Calculated properties

cubic double perovskite Sr2MnTeO6 was studied in MACE-MPA-0 (machine-learned potential) (remark: not the ground state), where its bulk modulus equals 118 GPa.